Computed values

[PBEsol+D3(BJ)] Ba2Sr2P2O (I4/mmm) (remark: without LO-TO splitting): highest Γ-point phonon frequency = 372 1/cm
[vdW-DF3-opt1] ordered Cs0.5Rb0.5MgP (P4mm, No. 99): V/N = 27.0 A^3/atom
[PBEsol] SnPb3O6 (R-3, No. 148), [11-20] axis strained uniaxially by +1% (remark: without LO-TO splitting): highest Γ-point phonon frequency = 631 1/cm
[r2SCAN] ordered Mg0.5Zn0.5Se (Cm, No. 8): average distance from Zn to its 4 nearest neighbors = 2.468 Å